First-principles data

We ran v2-sregTM on FeMoV6 in No. 123 (+2.4% biaxial strain in the (001) plane, other dimensions held) and found that its theoretical band gap is 0.00 eV.
We ran r²SCAN+SOC on ordered Ta0.5Nb0.5Pd2 in No. 65 (+2% biaxial strain in the (001) plane) and found that its theoretical band gap is 0.00 eV.
When MgHF in No. 31 is calculated with DD-r²SCANH, the theoretical band gap is 8.01 eV.
When C4H12F4O2Se2Sn2 in No. 2 (-1.2% uniaxial strain along [100]) is calculated with HSE06+D3, the theoretical band gap is 4.76 eV.
When AlInO3 in No. 161 is calculated with PBEsol, the theoretical band gap is 2.43 eV.
When MgSe in No. 166 is calculated with B3LYP, the theoretical band gap is 3.77 eV. In experiments on MgSe (zincblende, F-43m), the band gap is 4.0 eV.
We ran r²SCAN on Ag3Co3W2 in No. 38 (at 2.5 GPa) and found that its theoretical band gap is 0.00 eV.
When AlIn5P6 in No. 6 (+1.5% biaxial strain in the (010) plane) is calculated with HSE06, the theoretical band gap is 1.50 eV.
When In6SnTe10 in No. 166 (on the lattice of SnSb6Te10) is calculated with HSE06+D3(BJ), the theoretical band gap is 0.00 eV.
We ran HSE06 on Tl2CaSe2O8 in No. 166 and found that its theoretical band gap is 5.48 eV.
When Ir5Cu in P4/mmm is calculated with sX-LDA, the theoretical band gap is 0.00 eV.
We ran LC-ωPBE on ordered GaTe0.25S0.75 in No. 6 (+2.25% shear strain between [100] and [010]) and found that its theoretical band gap is 6.61 eV.